[r2SCAN+rVV10] free-standing (111) slab of monoclinic (P21/c) HfO2 with 5 cation layers, 1×2 cell, bare (remark: not checked against measurements): layer-averaged bond length for cation layer 1 (layer 1 outermost, both faces averaged) = 2.100 Å, layer-averaged bond length for cation layer 2 (layer 1 outermost, both faces averaged) = 2.122 Å, layer-averaged bond length for cation layer 3 (layer 1 outermost, both faces averaged) = 2.123 Å